Task: estimate the PBEsol ΔSCF on r2SCAN+rVV10 geometries result for an N atom (bonded to H and 2 C, and to Ti of the surface) of intact adsorbed HNMe2 on bare TiN(100) (coverage 0.86 per nm²) (remark: its lab check passed, but had no case like this; the hole is probably overscreened in this small cell).
Answer: N 1s binding energy (referenced to the Fermi level, calibrated to one measured line) 401.04 eV and E_B(N 1s) − E_B(substrate N 1s) 3.60 eV

Q: What does HSE06 ΔSCF on r2SCAN+rVV10 geometries give for an N atom (in C2H6N; bonded to 2 C, and to 2 Ga of the surface) of the adsorbed product of the step SiMe3(NMe2) → SiMe3* + NMe2* on pristine (010) facet of β-phase Ga2O3 (surface concentration Γ = 0.73 nm⁻²) (remark: its lab check passed, but had no case like this; the surface is metastable, as it has a lower form; the product may have lower forms)?
A: The BE(N 1s) relative to E_vac of the surface prior to adsorption (single-line experimental calibration) is 404.97 eV.

Task: estimate the HSE06 ΔSCF on r2SCAN+rVV10 geometries result for a surface N atom (bonded to H and Si, and to O of the adsorbate; 0.6 Å below the adsorbate-free surface's top heavy atom) beside adsorbed atomic O on amorphous Si3N4 slab terminated by NH2 (4.3 nm⁻²) and NH (4.3 nm⁻²) (surface concentration Γ = 0.86 nm⁻²) (remark: its lab check passed, but had no case like this; one small patch, and a learned potential made the glass; the surface is metastable, as it has a lower form; a bond of the surface opens; less sure, as electrons probably drifted into a level that the hole pulls down).
Answer: BE(N 1s) relative to E_vac of the surface prior to adsorption (single-line experimental calibration) 403.32 eV and E_B(N 1s) − E_B(substrate N 1s) 2.25 eV

Q: What does PBEsol ΔSCF on r2SCAN+rVV10 geometries give for an N atom (in C3H8N; bonded to 2 C, and to Si of the surface) of the adsorbed product of the step Si-H* + Hf(NEtMe)4 → Si-NEtMe* + HfH(NEtMe)3 on H/Si(100)-(2×1) (1 ML, one H per dimer atom) (surface concentration Γ = 0.85 nm⁻²) (remark: the product may have lower forms)?
A: The BE(N 1s) relative to E_vac of the surface prior to adsorption (single-line experimental calibration) is 402.83 eV.

Task: estimate the HSE06 ΔSCF on r2SCAN+rVV10 geometries result for an N atom (in C4H13N2Si; bonded to 2 C and Si; accepting an H bond from O; one of 2 alike) of the adsorbed product of the step O-H* + SiH(NMe2)3 → O-SiH(NMe2)2* + HNMe2 on hydroxylated α-Al2O3(0001) slab carrying 15.3 bridging OH groups per square nanometer of surface (surface concentration Γ = 0.73 nm⁻²) (remark: its lab check passed, but had no case like this; the product may have lower forms).
Answer: BE(N 1s) relative to E_vac of the surface prior to adsorption (single-line experimental calibration) 403.11 eV

Task: estimate the PBEsol ΔSCF on r2SCAN+rVV10 geometries result for an N atom (in C9H27N3Sn; bonded to 2 C and Sn) of reacted Sn(iPr)(NMe2)3 (turned into C9H27N3Sn (with H2 from the slab, on O)) on α-cristobalite SiO2(101) surface with 4.9 single silanol groups per nm² (surface concentration Γ = 0.61 nm⁻²) (remark: its lab check passed, but had no case like this; other products may be lower).
Answer: BE(N 1s) relative to E_vac of the surface prior to adsorption (single-line experimental calibration) 404.08 eV

Task: estimate the r2SCAN ΔSCF on r2SCAN+rVV10 geometries result for an N atom (in C6H18N3Sn; bonded to 2 C and Sn) of the adsorbed product of the step O-H* + Sn(NMe2)4 → O-Sn(NMe2)3* + HNMe2 on hydroxylated wurtzite ZnO(0001) surface with 5.6 OH per nm² in bridge sites (surface concentration Γ = 0.92 nm⁻²) (remark: its lab check passed, but had no case like this; the slab has an unscreened polarization field; the slab's own field lowers the top's lines by roughly 0.2 eV against the substrate's; the product may have lower forms).
Answer: BE(N 1s) relative to E_vac of the surface prior to adsorption (single-line experimental calibration) 401.09 eV

Q: What does PBEsol ΔSCF on r2SCAN+rVV10 geometries give for an N atom (bonded to 3 C) of gaseous N,N'-diisopropyl-N'',N''-dimethylguanidine (Hguan) (free molecule)?
A: The N 1s core ionization energy (vacuum-level reference, calibrated using one measured peak) is 404.84 eV and the nitrogen 1s core-electron binding energy shift (ΔCEBE) from N bonded to 3 H in gaseous NH3 is -0.68 eV.

Task: estimate the RPBE ΔSCF on r2SCAN+rVV10 geometries result for an N atom (in C2H6N; bonded to 2 C, and to Si of the surface) of reacted Sn(NMe2)4 (split into C6H18N3Sn (on Co and Si) and C2H6N (on Si)) on pristine CoSi2(111) terminated by a complete Si–Co–Si triple layer (surface concentration Γ = 0.91 nm⁻²) (remark: its lab check passed, but had no case like this; other products may be lower).
Answer: N 1s binding energy (referenced to the Fermi level, calibrated to one measured line) 397.98 eV

Q: What does PBEsol ΔSCF on r2SCAN+rVV10 geometries give for an N atom (bonded to 2 C and Ta; one of 2 alike) of intact adsorbed Ta(NMe2)5 on bare Mo(110) (coverage 0.89 per nm²) (remark: its lab check passed, but had no case like this; partly dissociated, with a bond stretched by over 18%; at best metastable, as a reacted form is lower; the hole is probably overscreened in this small cell; a charge-transfer final state, so the main line may lie higher)?
A: The N 1s binding energy (referenced to the Fermi level, calibrated to one measured line) is 398.16 eV.

Q: What does PBEsol ΔSCF on r2SCAN+rVV10 geometries give for an N atom (bonded to 2 C, and to Cu of the surface) of intact adsorbed pyridine on clean Cu(111) (surface concentration Γ = 1.14 nm⁻²) (remark: its lab check passed, but had no case like this)?
A: The N 1s binding energy (referenced to the Fermi level, calibrated to one measured line) is 399.27 eV.

Q: What does PBEsol ΔSCF on r2SCAN+rVV10 geometries give for an N atom (bonded to 2 H, and to Al and Ni of the surface) of intact adsorbed NH2 on clean (110) surface of NiAl (surface concentration Γ = 1.08 nm⁻²) (remark: its lab check passed, but had no case like this)?
A: The N 1s binding energy (referenced to the Fermi level, calibrated to one measured line) is 398.12 eV.